First-principles data

formula	symmetry	case	theory	remark	result
ordered Hg₀.₇₅Zn₀.₂₅Te	I4̄2m, No. 121	(100) slab, 9.6 Å thick film	HSE06	-	theoretical lowest direct bandgap 1.862 eV
Ac1 H1 O2	P2₁/m, No. 11	(010) slab, 12.2 Å thick film	MACE-MPA-0 (machine-learned potential)	-	surface energy per unit area 0.69 J/m²
Al3 Pt3 Ti2	Pmmn, No. 59	-	PBEsol	-	bulk modulus K 167 GPa
Ag4 Sc1 Ti1	P4/mmm, No. 123	(101) slab, 12.8 Å thick film	HSE06	-	magnetic moment 0.25 Bohr magnetons per atom
Cd4 S7 Zn3	Imm2, No. 44	Sb incorporated on the S sublattice (SbS) (site 4 of 7), 1 in every 14 substituted	HSE06	-	substitutional energy 3.00 eV
KBaHgSb	F-43m	neutral Ba-on-K antisite, 32-atom cell, from the pure elements	PBEsol+D3	doubtful	ΔEf -0.45 eV
Cr1 Hf1 Si1	Pnma, No. 62	Y incorporated on the Hf sublattice (YHf), 1 in every 8 substituted	r²SCAN	-	unit cell dimension a 6.730 Å; lattice parameter b 3.457 Å; lattice constant c 7.881 Å; average distance from the impurity site to the 5 nearest atoms 2.751 Å; volumetric strain based on volume per atom 2.028 %
HgZn5Te6	P-4m2	neutral Te vacancy (site 2 of 3), 24-atom cell	DD-r2SCANH	-	theoretical largest gap near EF 1.751 eV; theoretical HOMO-LUMO gap 1.751 eV
thallium trifluoride	Pnma, No. 62	(010) slab, 10.6 Å thick film	PBEsol	-	surface energy per unit area 0.17 J/m²
TaRuCo2	I4/mmm	(100) surface, 9.2 Å film	LDA (VWN)	-	density of states within about 0.2 eV of the Fermi energy 1.295 states/eV per atom
P6 Sc5 Zr1	C2/m, No. 12	-	PET-OMat-S (machine-learned potential)	without LO-TO splitting	highest Γ-point phonon frequency 344 cm^-1
C3 Si2 W1	I4̄m2, No. 119	(100) slab, 7.8 Å thick film	PET-OMat-S (machine-learned potential)	-	surface energy per unit area 1.89 J/m²